Computed values

When PbSnS2 (R-3m) is calculated with DFT (PBE), the shear modulus (VRH average) is 30.82 GPa, the Young's modulus (Voigt–Reuss–Hill average) is 76.92 GPa, the c11 is 90.10 GPa, the c12 is 25.38 GPa, the c13 is 37.04 GPa and the c33 is 78.63 GPa. When MgPdTe4 (P2_1/c) is calculated with DFT-LDA, the D(E) averaged from about 0.4 eV below to about 0.4 eV above E_F is 0.465 states/eV per atom. When Ga2AlN3 (P3m1) (+1.2% uniaxial deformation along [11-20]) is calculated with DFT-LDA, the electron band mass is 0.24 m0. When Al4NAsSb2 (R3m) is calculated with r2SCAN meta-GGA, the calculated band gap E_g is 0.00 eV.